crystal, symmetry, system, method, remark, result
(010) Zn3Cd2S5 surface, "Cm, monoclinic", thickness t = 5.8 Å, HISS, -, calculated lowest direct band-gap energy E_dir 3.610 eV
Ni9PtMn2, "Cmmm, orthorhombic", "neutral Pt on the Ni site (Pt_Ni) (site 4 of 4), 24-atom supercell, referenced to the pure elements", SevenNet-l3i5 (machine-learned potential), -, formation energy -0.07 eV
PtBr3, "C2/c, monoclinic", -, r2SCAN, doubtful, directional harmonic mean hole mass ⟨1/mh*⟩⁻¹ 1.717 m0
(110) YMg4Ca5 surface, "P4/mmm, tetragonal", thickness t = 10.9 Å, HSEsol, doubtful: it includes the strain energy of another functional's geometry, specific surface energy 0.59 J m⁻²
GaAlPtRh2IrMn2, "I212121, orthorhombic", -, PBEsol, -, mean bond length at the Ga site for 14-fold coordination 2.781 Å
Zn5Pt6Zr, "C2/m, monoclinic", -, HSE06, -, density of states within about 0.4 eV of the Fermi energy 0.194 states/eV per atom
CuNiRu2, "P4/mmm, tetragonal", -, PBEsol, -, elastic stiffness c13 215.0 GPa; elastic stiffness c33 303.7 GPa; elastic stiffness c44 157.0 GPa; νH 0.340; vL (polycrystal) 5.923 km/s; polycrystalline transverse sound velocity 2.917 km/s
AuAgPt8, "P2/m, monoclinic", -, HSE06, -, density of states within about 0.4 eV of the Fermi energy 0.880 states/eV per atom; ΔH_mix relative to Pt4Ag (R-3m) and Pt4Au (R-3m) -5.412 meV/atom
AlB2-type YSi2, -, "Mg replacing Y (Mg_Y), 1/8 substitution", PBEsol, -, density of states within about 0.4 eV of the Fermi energy 0.494 states/eV per atom
Lu4Ba3O9, "R32, rhombohedral", -, HSE06, -, cell parameter a 6.017 Å; c 25.04 Å; mass density 7.968 g/cc; mean distance to the closest neighbouring atom 2.282 Å; mean bond length at the Ba site for 3-fold coordination 2.721 Å
TaGa2Al, I4/mmm, "(100) surface, 15.2 Å film", r²SCAN+SOC, -, specific surface energy 1.71 J m⁻²
(010) TiZr2N surface, "Immm, orthorhombic", thickness t = 8.1 Å, PBEsol, -, density of states within about 0.2 eV of the Fermi energy 0.891 states/eV per atom
defect chalcopyrite Al2CdS4, "I-4, tetragonal", "neutral Cd monovacancy (V_Cd), 35-atom supercell, referenced to the pure elements", LDA, doubtful: it includes the strain energy of another functional's geometry, formation energy 4.23 eV
Sc6As3PS2, "C2/m, monoclinic", "neutral native Sc interstitial (Sc_i), 36-atom supercell, referenced to the pure elements", rev-vdW-DF2, doubtful: it includes the strain energy of another functional's geometry, formation energy 4.13 eV
SnIn2MgO6, "R3, rhombohedral", -, r2SCAN, -, cell parameter a 5.387 Å; c 14.31 Å
Ge7SSe3Te3, Cm, "Bi substituting for Ge (site 2 of 7), 1 in 28", SG4, doubtful: it includes the strain energy of another functional's geometry, ΔE_sub 0.59 eV
HgNaSe, "C2/m, monoclinic", -, r2SCAN, -, V/N 28.6 A^3/atom
PbTi2Ba3O9, "Amm2, orthorhombic", "neutral Ti monovacancy (V_Ti), 30-atom supercell, referenced to the pure elements", PBEsol, -, formation energy 14.82 eV
Sn3GeSi2N8, "R3m, rhombohedral", "C replacing N (C_N) (next to 2 Si and 2 Sn), 1/16 substitution", r²SCAN+rVV10, -, ΔE_sub 3.23 eV
Al2In3PSb4, "R3m, rhombohedral", -, r2SCAN, -, cell parameter a 4.438 Å; c 54.26 Å; mass density 4.932 g/cc; mean distance to the closest neighbouring atom 2.645 Å; separation of the closest pair of atoms 2.366 Å
LiSb3O4Cl2, "Amm2, orthorhombic", -, SevenNet-0 (machine-learned potential), without LO-TO splitting, top zone-centre optical mode 542 1/cm
Rh4TiLa2Si3, "C222, orthorhombic", -, PBEsol, -, density of states within about 0.4 eV of the Fermi energy 0.682 states/eV per atom
CaAgPb2, P4/nmm, -, BEEF-vdW, -, density of states within about 0.4 eV of the Fermi energy 0.490 states/eV per atom
Ta2Cr, I4/mmm, "(001) surface, 14.5 Å film", PBEsol, -, specific surface energy 2.80 J m⁻²